First-principles data

## HP3-SiS₂, biaxially strained by -1.6% in the (001) plane
PBEsol results
lowest optical phonon at the zone centre (negative if imaginary): 118.1 cm⁻¹
mean lattice thermal conductivity at 300 K: 10.76 W/(m K)
lattice thermal conductivity across the c axis at 300 K: 9.466 W/(m K)
lattice thermal conductivity along the c axis at 300 K: 13.33 W/(m K)
mean lattice thermal conductivity at 300 K with a single isotope of each element: 10.93 W/(m K)

## Ta₆O (C2/m), biaxially strained by -1.2% in the (001) plane
r²SCAN results
density of states within about 0.2 eV of the Fermi level: 0.487 states/eV per atom
energy relative to the unstrained cell: 5.041 meV/atom
mean in-plane stress, positive in tension: -4.213 GPa

## Co₂Al₂Si (P3̄m1)
PBEsol results
elastic constant C33: 311.6 GPa
elastic constant C44: 113.9 GPa
Poisson's ratio (Hill average): 0.257
longitudinal speed of sound in a polycrystal: 7.636 km/s
transverse speed of sound in a polycrystal: 4.370 km/s
elastic Debye temperature: 620.5 K

## Lu₂S₂Te (Immm)
revTPSS results
hole mass (harmonic mean over directions): 0.310 m_e

## VReP₂ (P3̄m1)
r²SCAN results
remark: without LO-TO splitting
highest zone-center phonon frequency: 451 cm-1

## Sn₃PtS₄Se₂Te₂ (P1)
r2SCAN+D3(BJ) results
formation energy: -0.44 eV/atom

## In4GaP2Sb3 (R3m), +1.6% biaxial strain in the (0001) plane
HSE06 results
calculated band gap: 0.00 eV

## gamma-GaSe (R3m)
rev-vdW-DF2 results
formation energy: -0.57 eV/atom
measured: GaSe (phase not stated): formation enthalpy -35 kcal/mol (298 K, combustion calorimetry)

## MgSn₂HgTe₄ (P2/m)
r²SCAN results
density of states within about 0.2 eV of the Fermi level: 0.284 states/eV per atom
shear modulus (Hill average): 16.76 GPa
Young's modulus (Hill average): 44.85 GPa
Poisson's ratio (Hill average): 0.338
longitudinal speed of sound in a polycrystal: 3.185 km/s
transverse speed of sound in a polycrystal: 1.575 km/s

## Zr4NiCu (P4/mmm)
LAK results
density of states within about 0.2 eV of the Fermi level: 0.625 states/eV per atom

## TiCo₂Al₂ (I4/mmm), under 6 GPa
r²SCAN results
net magnetic moment: 0.66 μB/atom

## AgGaTe2 (I-42d), +3% biaxial strain in the (110) plane, other dimensions held
r²SCAN results
lowest optical phonon at the zone centre (negative if imaginary): 33.41 cm⁻¹

## NaCaTeI (R3m)
PET-OMAD-S (machine-learned potential) results
lowest optical phonon at the zone centre (negative if imaginary): 54.78 cm⁻¹
mean lattice thermal conductivity at 300 K: 0.969 W/(m K)
lattice thermal conductivity across the c axis at 300 K: 1.146 W/(m K)
lattice thermal conductivity along the c axis at 300 K: 0.616 W/(m K)
mean lattice thermal conductivity at 300 K with a single isotope of each element: 0.972 W/(m K)

## MgCdZn2Te4 (R3m)
PBEsol results
lowest optical phonon at the zone centre (negative if imaginary): 26.36 cm⁻¹

## PtNi3O6 (R3), +3% biaxial strain in the (0001) plane, other dimensions held
AM05 results
net magnetic moment: 0.00 μB/atom

## TiVBr₆ (P3̄1m)
HISS results
largest spin moment on one atom: 2.519 μB